Task: estimate the HSE06@PBE result for orthorhombic Ga₃PAs₂ in Imm2, #44 (sheared by +3.38% between the [010] and [100] axes).
Answer: calculated minimum direct band gap 1.628 eV

Q: What does GFN1-xTB (tight binding) give for 15R-carborundum (sheared by +0.75% between the [0001] and [11-20] axes) (remark: doubtful)?
A: The effective mass of electrons is 0.54 m_e.
Experimentally, unstrained SiC (15R, R3m) has an electron mass of 1 m_e.